Simulation summary

LiMgCd (Cmcm, no. 63) by r2SCAN, for the best-conducting or the mean polarisation -> energy of the lowest plasmon for the best-conducting or the mean polarisation 9.87 eV
K$_2$ZrAs$_2$O$_6$ (R-3m, no. 166) by r²SCAN -> electronic permittivity 3.47, lowest optical vibration at Γ 57 cm⁻¹, highest vibration at Γ, with the longitudinal shift 767 cm⁻¹